HSE06 run on Pb5STe5Zn (No. 156) finished: theoretical VBM–CBM gap = 1.02 eV
HSE06 run on Ag2F8Sr (No. 97) finished: theoretical VBM–CBM gap = 3.77 eV
BEEF-vdW run on Hf2Se6Ti (No. 12), +0.5% uniaxial strain along [010] (remark: doubtful: the gap is so narrow that the bands may be crossed or inverted) finished: theoretical VBM–CBM gap = 0.05 eV
HSE06+D3(BJ) run on ClHoS (No. 59), at 8 GPa finished: theoretical VBM–CBM gap = 3.25 eV
PBEsol+D3 run on Li3Cu3P2S8 (P1) finished: theoretical VBM–CBM gap = 1.93 eV
PBEsol+DMFT run on MnFe3Co2Ni2 (Amm2), at 15 GPa finished: theoretical VBM–CBM gap = 0.00 eV
HSE06 run on anti-rutile NTi2, +1.2% biaxial strain in the (100) plane finished: theoretical VBM–CBM gap = 0.00 eV
HSE06 run on GaH6Sb (No. 225) finished: theoretical VBM–CBM gap = 0.00 eV